Calculated properties

With HSE, we obtain for Ge3 Ru1 Sr1 (space group I4mm) a near-Fermi-level density of states (DOS, window half-width ≈ 0.4 eV) of 0.456 states/eV per atom.
With HSE, we obtain for a neutral native Y interstitial in Mg2 Y3 (space group P4/mmm) (yttrium-rich, 40 atoms/cell) (remark: doubtful: it includes the strain energy of another functional's geometry) a formation energy E_f of 2.59 eV.